DFT-PBEsol predicts that Si3CGe2 (space group #156) (-0.5% isotropic strain within the (10-10) plane) has a theoretical VBM–CBM gap of 0.00 eV.